Simulation summary

r²SCAN+rVV10 predicts that HgAu2SiTe4 (I222) has a ΔHf of -0.1 eV atom⁻¹.

r²SCAN+U predicts that VO(AsO4) (P1, no. 1) has a ΔHf of -1.8 eV atom⁻¹.

r2SCAN meta-GGA gives U2ON2 (P3m1) a ΔHf of -2.2 eV atom⁻¹.

r2SCAN meta-GGA gives Th3RuPt2Al3 (P-62c, no. 190) a ΔHf of -1.0 eV atom⁻¹.

r²SCANh gives LaBiO2Cl2 (Pmma, no. 51) a ΔHf of -2.5 eV atom⁻¹.

r2SCAN meta-GGA gives VMn2B3 (C2/c, no. 15) a ΔHf of -0.6 eV atom⁻¹.

r²SCAN+U gives Ba2CoRhO6 (Fm-3m, no. 225) a ΔHf of -1.9 eV atom⁻¹.

r2SCAN meta-GGA predicts that Cs2MgH4 (I4/mmm) has a ΔHf of -0.2 eV atom⁻¹.

r²SCAN+rVV10 predicts that NaRhCd3 (P-3m1, no. 164) has a ΔHf of -0.1 eV atom⁻¹.

r²SCAN+U gives BaNd2NiO5 (Immm, no. 71) a ΔHf of -3.0 eV atom⁻¹.

r²SCAN+U gives MnFeVO6 (P21, no. 4) a ΔHf of -1.9 eV atom⁻¹.

r2SCAN meta-GGA gives EuB4O6F2 (P-3, no. 147) a ΔHf of -2.8 eV atom⁻¹.

DFT (PBEsol) predicts that BaCuO2 (Pnma, no. 62) has a ΔHf of -1.7 eV atom⁻¹.

r²SCAN+rVV10 predicts that Bi2CuO2I3 (C2221, no. 20) has a ΔHf of -0.8 eV atom⁻¹.

r2SCAN meta-GGA predicts that cubic perovskite BaSiO3 (Pm-3m) has a ΔHf of -2.7 eV atom⁻¹. In the lab, BaSiO3 (P212121) shows a formation enthalpy of -1623.6 kJ/mol (298 K).

r²SCAN+rVV10 predicts that Rb2NbCl4F2 (C2/m, no. 12) has a ΔHf of -2.5 eV atom⁻¹.